MgBi2TiO6 [R3] / MACE-MPA-0 (machine-learned potential) / volume 13 Å³ per atom
wurtzite AlSb, +2.25% equibiaxial strain in (0001) / PBE+D3 / calculated smallest direct gap 0.660 eV [measured: unstrained AlSb (F-43m): smallest direct gap = 2.2 eV]
ScCu2GaO4 [P-3m1], +3% biaxial strain in the (0001) plane / DFT (PBE) / lowest optical phonon at the zone centre (negative if imaginary) 50.34 cm⁻¹
Co3Ni3Cd2C2 [P4mm], +1.5% biaxial strain in the (110) plane / DFT (PBE) / lattice constant a 3.852 Å / lattice constant c 7.809 Å / density 8.629 g/cm³ / mean distance to the nearest neighbour 2.077 Å / shortest distance from Ni to its first shell of neighbours 1.926 Å / longest distance from Ni to its first shell of neighbours 1.977 Å
SnSi5 [I-4m2, tetragonal], in the GeSi5 lattice / DFT (PBEsol) / elastic constant C44 60.12 GPa
Re2Si [I4/mmm, tetragonal] / DFT (PBE) / lowest optical phonon at the zone centre (negative if imaginary) 157.8 cm⁻¹
MgCdZn2O4 [P3m1], +0.75% biaxial strain in the (0001) plane / DFT (PBEsol) / calculated band gap 0.4 eV
NbFeSb [F-43m] / DFT (PBE) (remark: without LO-TO splitting) / highest zone-center phonon frequency 258 cm⁻¹
NiCoRu [I4mm, tetragonal] / SevenNet-l3i5 (machine-learned potential) / volume 12 Å³ per atom
Al2CoIr [P4/mmm, tetragonal], +1.2% [001] uniaxial strain / CHGNet 0.3.0 (machine-learned potential) / energy relative to the unstrained cell 0.175 meV/atom / uniaxial stress, positive in tension 0.492 GPa
NbTaP2 [Imm2, orthorhombic], uniaxially strained by +1% along [010], zero transverse strain / MACE-MPA-0 (machine-learned potential) / lowest optical phonon at the zone centre (negative if imaginary) 116.1 cm⁻¹
Pb2GeSn [P-4m2] / r2SCAN meta-GGA / density of states within about 0.2 eV of the Fermi level 0.172 states/eV per atom / mean Fermi velocity 6.459 10⁵ m/s
In5NAs4 [Cm, monoclinic] / DFT (PBE) / mean distance from the N site to its 4 nearest neighbours 2.288 Å
Bi2S3, sheet, on the lattice of Bi2Se3 / DFT (PBE) / mean distance to the nearest neighbour 2.824 Å / height between the outermost atoms 6.401 Å / mean distance from the S site to its first shell of neighbours 2.901 Å
Ti2LaKO6 [Pmm2, orthorhombic], under +3.6% shear between [001] and [010] / r2SCAN meta-GGA / calculated smallest direct gap 2.568 eV
HgCdS2 [P3m1, trigonal], +2% [0001] uniaxial strain / DFT (PBEsol) (remark: doubtful: the gap is so narrow that the bands may be crossed or inverted) / calculated smallest direct gap 0.127 eV
TaWSi4 [C2/m], +1.5% uniaxial strain along [100] / DFT (PBE) / lattice constant a 8.786 Å / lattice constant b 3.244 Å / lattice constant c 6.525 Å / density 9.212 g/cm³ / mean distance to the nearest neighbour 2.647 Å / shortest distance from Si to its first shell of neighbours 2.634 Å
PbLi2RbSe4 [I4mm, tetragonal] / DFT-LDA (remark: doubtful) / density of states within about 0.2 eV of the Fermi level 0.234 states/eV per atom
MgSr2Ge2O7 melilite, uniaxially strained by +1% along [001], zero transverse strain / DFT (PBEsol) / energy relative to the unstrained cell 0.450 meV/atom / uniaxial stress, positive in tension 1.319 GPa
Ga4TeSe2S [Cm], +2.4% biaxial strain in the (001) plane / HSE06@PBE / calculated smallest direct gap 1.301 eV
Cu3Pt2Co3 [P4mm, tetragonal], -3% equibiaxial strain in (001) / EAM (force field) / energy relative to the unstrained cell 10.67 meV/atom / mean in-plane stress, positive in tension -5.375 GPa
CdPb3Se4 [C2/m, monoclinic], +1.5% equibiaxial strain in (100) / DFT (PBE) / volume 29 Å³ per atom
Ni2CdSiO6 [P-3m1, trigonal] / DFT (PBEsol) / density 5.825 g/cm³ / mean distance to the nearest neighbour 1.883 Å / lattice constant a 3.295 Å / lattice constant c 10.73 Å / mean distance from the Ni site to its 5 nearest neighbours 1.878 Å
TaCrErO6 [C2, monoclinic] / PBE+U / formation energy -3.1 eV per atom